DFT results

Task: estimate the r2SCAN with half a core hole result for an O atom (of a hydroxyl; neighbours Zn at 1.97 Å (which has 4 O), Ga at 2.21 Å (5 O), In at 2.25 Å (6 O); H at 0.968 Å; 0.97 Å from the defect) at interstitial H (charge +1; as a hydroxyl; nearest metals Zn at 2.5 Å, Ga at 2.7 Å, In at 2.8 Å, Zn at 2.9 Å and Zn at 3.0 Å) in amorphous InGaZnO4 of low density (5.53 g/cm³) (remark: such values missed their lab check; a learned potential made the glass).
Answer: shift in the O K-edge absorption threshold with respect to the same atom without the defect 2.65 eV and O K-edge XANES centroid shift (same atom, with defect minus without) 1.19 eV